When HfZr<sub>5</sub>N<sub>5</sub> (hafnium zirconium nitride) (space group C2/m, No. 12) is calculated with DFT-PBEsol, the volume is 12.8 Å³/atom.
When cadmium at the gold position (Cd<sub>Au</sub>) in TiAu<sub>4</sub>Zn<sub>3</sub> intermetallic (space group P4/mmm, No. 123) (1 of 16 replaced) is calculated with DFT-r2SCAN, the lattice constant a is 4.382 Å, the lattice constant c is 6.705 Å, the mean distance from the doped site to its 8 nearest neighbours is 2.855 Å and the change in volume per atom is 0.603 %.
When Na<sub>4</sub>MoN<sub>2</sub>O<sub>2</sub> (space group P-1, No. 2) is calculated with DFT-PBEsol, the calculated band gap is 2.22 eV.
When neutral hydrogen at an interstitial site (H<sub>i</sub>) in ordered Y<sub>3</sub>Sc<sub>0.5</sub>Ga<sub>0.5</sub>N<sub>4</sub> (space group R-3m, No. 166) (supercell of 48 atoms) is calculated with DFT-PBEsol, the calculated widest gap near the Fermi level is 0.344 eV and the calculated gap between filled and empty levels is 0.000 eV.
When Mn substituting for Ni (site 3 of 7) in IrNi7GeSi7 (space group Pm) (14.3% Mn) is calculated with rMS-RPBEl, the density of states within about 0.4 eV of the Fermi level is 0.275 states/eV per atom.
When Sr substituting for Ca in CaRu2P2 (space group I4/mmm) (1 in 5) is calculated with DFT-r2SCAN, the lattice constant a is 4.047 Å, the lattice constant c is 10.14 Å, the mean distance from the doped site to its 16 nearest neighbours is 3.235 Å and the change in volume per atom is 2.999 %.
We ran DFT-r2SCAN on the (001) facet of MgSc<sub>6</sub>Ir<sub>5</sub> intermetallic (space group Immm, No. 71) (20.6 Å thin film) and found that its mean distance to the nearest neighbour is 2.752 Å, its distance between the film's outermost nuclei is 18.84 Å and its shortest distance between two atoms is 2.640 Å.
We ran vdW-DF2 on the (001) facet of chromium(II) bromide (CrBr<sub>2</sub>) (space group P4<sub>2</sub>/mnm, No. 136) (9.4 Å thin film) (remark: doubtful: it includes the strain energy of another functional's geometry) and found that its surface energy is 0.51 J/m2.
We ran DFT-PBEsol on the (11-20) facet of CsLiTiF<sub>6</sub> (cesium lithium titanium fluoride) (space group P312, No. 149) (10.6 Å thin film) and found that its calculated smallest direct gap is 2.534 eV.
We ran SevenNet-0+D3(BJ) (machine-learned potential) on CaS2C2O6F6 (space group R-3) and found that its volume is 15.4 Å³/atom.
When the (111) facet of cubic YSn<sub>3</sub> (10.7 Å thin film) is calculated with DFT-PBEsol (remark: doubtful), the density of states within about 0.2 eV of the Fermi level is 0.636 states/eV per atom.
When sodium at the tantalum position (Na<sub>Ta</sub>) in TaPd<sub>2</sub> intermetallic (space group Immm, No. 71) (1 of 9 replaced) is calculated with optB88-vdW (remark: doubtful: it includes the strain energy of another functional's geometry), the substitution energy is 1.91 eV.